{"formula": "Y3PdAl5", "sg": "P-62m", "case": "(10-10) surface, 18.1 Å film", "xc": "PBEsol", "workfunction [eV]": 3.4}
{"formula": "zirconium iridium silicide ZrIr2Si", "case": "(001)-cut slab, ca. 10 Å thick, in the ordered crystal's own setting, outermost Ir sites occupied by Ni", "xc": "PBEsol", "workfunction [eV]": 4.2}